{"formula": "Mn₂WAl intermetallic", "sg": "Fm3̄m, No. 225", "xc": "r2SCAN meta-GGA", "real relative permittivity (n² − k²) at 633 nm": 8.2, "Im(ε) at 633 nm": 19}
{"formula": "La₂Cu₅Zn₁₂ intermetallic", "sg": "R3̄m, No. 166", "xc": "r2SCAN meta-GGA", "real relative permittivity (n² − k²) at 633 nm": -7.5, "Im(ε) at 633 nm": 17}